Within r2SCAN molecular dynamics, the recoil ejection of HfF2 from the surface of fluorinated monoclinic HfO2(001), with 7.6 bridging F per nm² (kick along the outward normal to the group HfF2 as a whole with ligands that it shared with its neighbours, which has 4 Hf-O and 2 F-Hf bonds to the surface and whose Hf lies 1.13 Å below the highest atom, 1.06 nm² cell at 0 K, one trajectory after a recoil of 15.49 eV, the departing fragment being the kicked atoms with any ligands that hung on them, less any that have broken away) (remark: may be off, as the trajectory didn't conserve energy well) is found to have an upward displacement of the departing fragment at t = 171.31 fs of 3.53 Å, an upward displacement of the departing fragment at t = 219.21 fs of 4.01 Å and an upward displacement of the departing fragment at t = 284.89 fs of 4.51 Å.

Within r2SCAN molecular dynamics, the recoil ejection of AlH from the surface of H-modified Al(111) (7.3 H nm⁻² added to the bare surface) (kick along the outward normal to the group AlH as a whole, which has 2 Al-Al and 3 Al-H bonds to the surface and whose Al lies 1.58 Å below the highest atom, 0.83 nm² cell at 0 K, one trajectory after a recoil of 3.967 eV, the departing fragment being the kicked atoms with any ligands that hung on them, less any that have broken away) (remark: the fragment may still share charge with the slab where its flight was stopped) is found to have an upward displacement of the departing fragment at t = 10.15 fs of 0.51 Å, an upward displacement of the departing fragment at t = 21.87 fs of 1.02 Å, an upward displacement of the departing fragment at t = 37.5 fs of 1.52 Å, an upward displacement of the departing fragment at t = 55.28 fs of 2.04 Å and an upward displacement of the departing fragment at t = 72.87 fs of 2.51 Å.